Calculated properties

Q: What does HSE06 hybrid DFT give for the SiO$_2$/4H-SiC(11$\bar{2}$0) interface with one nearby C atom replaced by Si (2.0 Å into the 4H-SiC from interface 1, at a site bonded to 4 Si) (remark: one site in one model)?
A: The total spin magnetization in charge state +2 is 0.00 μ_B, the d$_{min}$ of the Si atom (bond to C, q = +2) is 1.903 Å and the q$_{IAO}$(Si), charge state +2 is 0.30 e.